{"compound": "Cd3Hg3S2Se4", "space_group": "P3m1", "method": "TPSS", "remark": "doubtful: it includes the strain energy of another functional's geometry", "ΔE_f [eV atom⁻¹]": -0.37}
{"compound": "MnTe2", "space_group": "Pa-3", "system": "(001) surface, 6.3 Å film", "method": "DFT-PBE", "remark": "doubtful: it includes the strain energy of another functional's geometry", "E_surf [J/m2]": 0.15}
{"compound": "BaPtP", "space_group": "P2_13, cubic", "system": "S-for-P substitution (S_P), 1/8 substitution", "method": "DFT-PBE", "DOS near E_F (about ±0.4 eV) [states/eV per atom]": 0.416}
{"compound": "hcp Ru (0001) surface", "space_group": "P6_3/mmc, hexagonal", "system": "film thickness 4.3 Å", "method": "WC", "DOS near E_F (about ±0.2 eV) [states/eV per atom]": 1.381}